Crystal; Symmetry; Case; Method; Remark; Result
CsBC4N4; I41/a; neutral vacancy on the cesium sublattice (V_Cs), 40-atom cell; TM; -; "cell spin magnetic moment 1 Bohr magnetons; maximum site-projected spin moment 0.046 Bohr magnetons"
InGa4Al2As7; R3m; neutral antisite aluminum on the arsenic sublattice (Al_As) (site 5 of 7), 42-atom cell; DFT (r2SCAN); doubtful: the moment doesn't fit the electron count, so bands are partly filled on this k-mesh; "cell spin magnetic moment 1 Bohr magnetons; maximum site-projected spin moment 0.125 Bohr magnetons"
ordered Mg0.25Cd0.5Zn0.25Te; R3m; antimony substituting for tellurium (Sb_Te) (next to 1 Cd and 3 Zn), 1 in 16; DD-PBE0; doubtful: a missing or small moment may come from starting with too little spin, or none; "cell spin magnetic moment 0.000 Bohr magnetons; maximum site-projected spin moment 0.000 Bohr magnetons"
CsNiF3; R3m; neutral vacancy on the nickel sublattice (V_Ni) (site 2 of 2), 30-atom cell; DFT (r2SCAN); -; "cell spin magnetic moment 4 Bohr magnetons; maximum site-projected spin moment 2.120 Bohr magnetons"
Ba2TlNbO6; I4/m; magnesium substituting for thallium (Mg_Tl), 1 in 4; N12; doubtful: the moment doesn't fit the electron count, so bands are partly filled on this k-mesh; "cell spin magnetic moment 0.806 Bohr magnetons; maximum site-projected spin moment 0.087 Bohr magnetons"
Sc6Ru5Fe; C2/m; Ni substituting for Ru (site 1 of 3), 1 in 10; DFT (r2SCAN); doubtful: the cells may be in different spin or electronic states, so their differences needn't come from the stated change; cell spin magnetic moment 4.906 Bohr magnetons
AgNiSO4F; P-1; neutral vacancy on the oxygen sublattice (V_O) (site 2 of 4), 32-atom cell; r2SCAN+rVV10; -; "cell spin magnetic moment 0.000 Bohr magnetons; maximum site-projected spin moment 1.719 Bohr magnetons"
CdIn2O4; I41/amd; Si substituting for O, 1 in 16; TASK; -; "cell spin magnetic moment 2 Bohr magnetons; maximum site-projected spin moment 0.501 Bohr magnetons"